First-principles data

Q: What does r2SCAN+rVV10 give for NH3 on hydroxylated anatase TiO2(001) with 4.7 terminal OH per nm² (coverage 0.78 per nm², intact) (remark: the real surface's reconstruction is left out; at best metastable, as a reacted form is lower in r2SCAN+rVV10)?
A: The shortest bond from adsorbate N to surface Ti is 2.27 Å and the largest change in N-H bond length on adsorption is 0.003 Å.

Q: What does rev-vdW-DF2 give for SiH3(NEt2) adsorbed on bare C54-TiSi2(001) (coverage 0.64 per nm², intact) (remark: the thin slab distorts; the surface is metastable, as it has a lower form; a bond of the surface opens)?
A: The shortest bond from adsorbate N to surface Ti is 2.16 Å.

Q: What does rev-vdW-DF2 give for Si-terminated TiSi(210) (lattice constants b < c < a) with adsorbed SiBrN(CH3)2?
A: The shortest bond from adsorbate N to surface Ti is 2.34 Å, the shortest bond from adsorbate Si to surface Ti is 2.42 Å, the shortest bond from adsorbate Si to surface Si is 2.65 Å, the shortest bond from adsorbate Br to surface Ti is 2.77 Å, the longest C-N bond length within the adsorbate is 1.49 Å and the N-Si bond length within the adsorbate is 1.83 Å.

Q: What does rev-vdW-DF2 give for (CH3)2NNH2 on N/Ti-terminated TiN(100)?
A: The shortest bond from adsorbate N to surface Ti is 2.47 Å, the C-N bond length within the adsorbate is 1.47 Å and the N-N bond length within the adsorbate is 1.46 Å.